Xe (space group Im$\bar{3}$m, No. 229)
functional: vdW-DF3-opt2
volume per atom: 58.1 Å^3/atom